Crystal	Symmetry	Method	Formation energy per atom [eV atom⁻¹]
CTe₂	Pa3̄	LDA	1.31
Pd₉AlMn₂	P3̄m1	BEEF-vdW	-0.36